Simulation summary

- MFM capacitor at V = 0 (film: Pca21 Hf0.5Zr0.5O2 (001), both electrodes: Mo (110)), 8 cation planes thick, ordered alloy, bcc Mo strained to fit the film, abrupt single-domain model, polarization counted from cubic fluorite, polarized from bottom to top, with one added O atom in the bottom electrode, one per 79 Å², neutral cell: RPBE on r²SCAN+rVV10 geometries (remark: not checked against measurements) E_f of the added O vs. O2 at 0 K (uncorrected) -1.17 eV